Crystal	Case	Functional	Remark	Core-level Ir 4f7/2 binding energy (from the Fermi level, calibrated to one measured line) [eV]	Core-level Ir 4f7/2 binding-energy shift (relative to the substrate's own line) [eV]
clean Ir(111)	surface Ir atom (bonded to 9 Ir, and to Cl of the adsorbate; 0.1 Å above the adsorbate-free surface's top heavy atom; one of 2 alike) beside intact adsorbed TaCl5, adsorbed at an areal density of 0.98/nm²	PBEsol ΔSCF on r²SCAN+rVV10 geometries	its lab check passed, but had no case like this	60.62	-0.19